{"compound": "tetragonal Hf4RhZr", "space_group": "No. 123", "system": "-1% strain applied along the [001] axis", "method": "r2SCAN meta-GGA", "mean atomic volume [Å³ per atom]": 21}
{"compound": "cubic CrSe4Zn3", "space_group": "No. 215", "system": "opposite spins on successive (111) layers", "method": "GGA-PBEsol", "mean atomic volume [Å³ per atom]": 22}